Simulation summary

Crystal	Space group	System	Method	Remark	Energy of substitution [eV]
WO2	Fm-3m, No. 225	scandium-on-tungsten substitution, substitution level 1/8	SCAN+rVV10	-	-7.60
AlB2-type VB2	P6/mmm, No. 191	gadolinium-on-vanadium substitution, substitution level 1/8	MACE-MPA-0 (machine-learned potential)	-	2.93
Ca3Ga5	P21/m, No. 11	zinc-on-gallium substitution (site 1 of 3), substitution level 1/20	PET-OMAD-S (machine-learned potential)	-	0.51
GeSi2	Fmmm, No. 69	gallium-on-germanium substitution (next to 2 Ge and 2 Si), substitution level 1/12	r2SCAN	-	0.34
K2ZnSi2O6	C2221, No. 20	sulfur-on-oxygen substitution (site 4 of 4), substitution level 1/24	r²SCAN+rVV10	doubtful: it includes the strain energy of another functional's geometry	2.73
HgWO4	C2/c, No. 15	zinc-on-mercury substitution, substitution level 1/4	LDA	doubtful: it includes the strain energy of another functional's geometry	-1.77
HfW4O12	I4/mmm, No. 139	molybdenum-on-tungsten substitution, substitution level 1/16	HSE06	-	0.16
Ta2RuSi2	C2/m	Ge substituting for Si, 1 in 12	r2SCAN	-	0.92